TiNbSi2 in Immm was studied in PET-MAD-S 1.6 (machine-learned potential), where its ΔE_f equals -0.43 eV/atom.
ordered Ta0.5Nb0.5N in Imm2 (1 + 1 superlattice) was studied in DFT (LDA) (remark: doubtful: it includes the strain energy of another functional's geometry), where its ΔE_f equals -1.76 eV/atom.
Within PET-OMat-S (machine-learned potential), AlGaSe3 in Cc is found to have a ΔE_f of -0.71 eV/atom.
Within MACE-MPA-0 (machine-learned potential), CsRbCa2Y2Te6 in C2/m (2 + 2 superlattice) is found to have a ΔE_f of -1.35 eV/atom.
AgK2As in Cmcm was studied in DFT-PBE, where its ΔE_f equals -0.41 eV/atom.
Within DFT (LDA), NiMnCd2S4 in P3m1 (2 + 2 superlattice) is found to have a ΔE_f of -0.44 eV/atom.
Within DFT-PBE, IrPtNi2GeSi3 in Pm (2 + 2 superlattice) (remark: doubtful: it includes the strain energy of another functional's geometry) is found to have a ΔE_f of -0.52 eV/atom.
ZnCdSeTe in R3m was studied in DFT-PBE, where its ΔE_f equals -0.55 eV/atom.
Within DFT-PBE, Mo2SSeTe2 in P3m1 (remark: doubtful: it includes the strain energy of another functional's geometry) is found to have a ΔE_f of -0.45 eV/atom.
HgZnCd2S2Se2 in R3m (2 + 2 superlattice) was studied in PET-OMAD-S (machine-learned potential), where its ΔE_f equals -0.52 eV/atom.
ordered In0.5Ga0.5Sb in P3m1 (3 + 3 superlattice) was studied in PET-OMat-S (machine-learned potential), where its ΔE_f equals -0.10 eV/atom.
VScSiGe in Pm (1 + 1 superlattice) was studied in DFT (LDA) (remark: doubtful: it includes the strain energy of another functional's geometry), where its ΔE_f equals -0.58 eV/atom.